AlNi4Ge3 (space group No. 229) by RPA@r²SCAN → ΔE_mix vs. Pm-3m NiAl and Pm-3m NiGe -4.701 meV per atom
InAl3P2Sb2 (space group Cmm2) by DFT-r2SCAN → directional harmonic mean hole mass ⟨1/m_h*⟩⁻¹ 0.263 m0